Formula & Space group & Functional & Remark & net magnetization [μ_B/atom] \\
\hline
Co3MnTa4Te8 & P3m1 & r2SCAN+rVV10 & the magnetic order is undecided & 0.0 \\
Ti$_{7}$WCo$_{16}$Si$_{8}$ & Fm$\bar{3}$m & DFT (r2SCAN) & - & 0.6 \\